Computed values

| Compound | Symmetry | Method | Remark | Top optical phonon [cm⁻¹] |
|---|---|---|---|---|
| C2H8B2F6LiNO | Cmcm, orthorhombic | r²SCAN+rVV10 | without LO-TO splitting | 3711 |
| YMgCrS4 | Imma, orthorhombic | r²SCAN | without LO-TO splitting | 375 |
| Ta8W | I4/mmm, tetragonal | r²SCAN | without LO-TO splitting | 155 |
| Ca6ZrS8 | Fm-3m, cubic | r²SCAN | without LO-TO splitting | 304 |
| MgBeSe2 | I-42d, tetragonal | r²SCAN | without LO-TO splitting | 498 |
| ZrFe6Ge6 | P6/mmm, hexagonal | r²SCAN | without LO-TO splitting | 323 |
| CaSc2VO6 | P1, triclinic | r²SCAN+U | without LO-TO splitting | 673 |
| Sr2SnSbS5 | Cmc21 | r²SCAN+rVV10 | has imaginary modes; without LO-TO splitting | 339 |
| Rb3KTl2Cl6 | C2/m, monoclinic | r²SCAN+rVV10 | without LO-TO splitting | 153 |
| Ca2MgFeSi4O12 | C2 | r²SCAN+U | has imaginary modes; without LO-TO splitting | 1064 |
| 6H-rubidium magnesium chloride | P63/mmc, hexagonal | r²SCAN+rVV10 | without LO-TO splitting | 365 |
| Sr2ZnSnO5 | Cmc21 | r²SCAN | without LO-TO splitting | 598 |
| YZnSbO | P4/nmm, tetragonal | r²SCAN | without LO-TO splitting | 462 |
| CsAgTeS3 | P21/c, monoclinic | r²SCAN+rVV10 | without LO-TO splitting | 365 |
| Mo5B2P | I4/mcm, tetragonal | r²SCAN | without LO-TO splitting | 605 |
| GaAlS3 | Cmc21, orthorhombic | r²SCAN+rVV10 | without LO-TO splitting | 428 |
| bismuth disulfide | P21, monoclinic | r²SCAN+rVV10 | without LO-TO splitting | 488 |
| GaSnON | Pca21, orthorhombic | r²SCAN+rVV10 | without LO-TO splitting | 688 |
| wolframite-type gallium tantalate | P2/c, monoclinic | r²SCAN | without LO-TO splitting | 841 |
| SrRuO3 | C2221 | PBEsol+U | has imaginary modes; without LO-TO splitting | 707 |
| AgAlF5 | Immm, orthorhombic | r²SCAN | has imaginary modes; without LO-TO splitting | 611 |
| lithium orthoniobate | P2/c, monoclinic | r²SCAN | without LO-TO splitting | 796 |
| WMoSe3S | P3m1 | r²SCAN+rVV10 | without LO-TO splitting | 423 |
| MnNiAs | P-62m, hexagonal | r²SCAN | without LO-TO splitting | 256 |